Calculated properties

Ca3CoO6Rh (C2/c, No. 15) was studied in r²SCAN+U, where its formation energy equals -2.33 eV per atom.
RaDyAgS3 (C2/m) was studied in r²SCAN+rVV10, where its formation energy equals -1.85 eV per atom.
La4Ag5Sb7 (I-42m) was studied in r²SCAN+rVV10, where its formation energy equals -0.79 eV per atom.
Within r²SCAN+rVV10, Br2Cl8Os (C2/m, No. 12) is found to have a formation energy of -0.40 eV per atom.
Cs4SrSn3Se9 (R3) was studied in r²SCAN+rVV10, where its formation energy equals -1.16 eV per atom.
Within r²SCAN, Bi2O4PuTe (P4/mmm, No. 123) is found to have a formation energy of -1.91 eV per atom.
Within r²SCAN, F6HgK2Mg (Fm-3m, No. 225) is found to have a formation energy of -2.85 eV per atom.
Within r²SCAN, CuGa4La (Cmcm, No. 63) is found to have a formation energy of -0.45 eV per atom.
Within r²SCAN, PaCoGeH (P-6m2) is found to have a formation energy of -0.58 eV per atom.
Within r²SCAN, Ir5La8Sr (C2/m, No. 12) is found to have a formation energy of -0.67 eV per atom.
Within r²SCAN, Mg5Sc4Y (P4/mmm, No. 123) is found to have a formation energy of -0.05 eV per atom.
Nb2Ta7 (P-3m1, No. 164) was studied in r²SCAN, where its formation energy equals 0.00 eV per atom.
Within r²SCAN, Pt6Zn5Si (Immm) is found to have a formation energy of -0.62 eV per atom.
Ge2La2Si (C2/m, No. 12) was studied in r²SCAN, where its formation energy equals -0.81 eV per atom.
Within r²SCAN+U, Ce4FeO10 (P2/c) is found to have a formation energy of -3.17 eV per atom.
Ba2OSe (P4/nmm, No. 129) was studied in r²SCAN+rVV10, where its formation energy equals -2.58 eV per atom.